First-principles data

According to mBEEF, orthorhombic lithium orthoniobate (Li3NbO4) [Pmn21] has a conduction-band effective mass of 5.60 m_e.

At the rVV10 level, Pb5S2I6 [C2/m] shows a conduction-band effective mass of 0.46 m_e.

According to N12, a sheet of trigonal SbTeBr [P3m1] (layer count 2) has a conduction-band effective mass of 0.22 m_e.

At the MS-B86bl level, Sb4AsPTeS3 [Cm] (remark: doubtful: the gap is so narrow that the bands may be inverted) shows a conduction-band effective mass of 0.13 m_e.

At the r2SCAN level, rhombohedral Be4SeO7 [R3] (remark: doubtful) shows a conduction-band effective mass of 2.08 m_e.

According to mBJ, rhombohedral Rh4P4SeS3 [R3] (remark: doubtful) has a conduction-band effective mass of 1.45 m_e.

At the PBEsol level, monoclinic ordered Sn2.5Si0.5N4 [Pm] shows a conduction-band effective mass of 0.16 m_e.

According to LDA, trigonal cesium silver tin chloride CsAgSnCl6 [P312] has a conduction-band effective mass of 1.12 m_e.

At the rev-vdW-DF2 level, tetragonal germanium disulfide (GeS2) [P42/nmc] shows a conduction-band effective mass of 0.21 m_e.

According to r2SCAN+D3(BJ), a sheet of Mg2VI6 [P-31m] (1 layer) has a conduction-band effective mass of 2.27 m_e.

According to PBEsol, Ra2CaSeO6 [Fm-3m] has a conduction-band effective mass of 0.44 m_e.

At the r2SCAN+SOC level, trigonal CdZn3S2Te2 [P3m1] shows a conduction-band effective mass of 0.14 m_e.